Computed values

CaCuZnAl(11$\bar{2}$0) slab (R3m, rhombohedral), film 6.4 angstroms in thickness by DFT-r2SCAN → surface energy 1.13 J/m2
Rb4Zn2PbSn (Amm2) by PBE0 → theoretical widest gap near the Fermi level 1.493 eV, theoretical gap between filled and empty levels 1.493 eV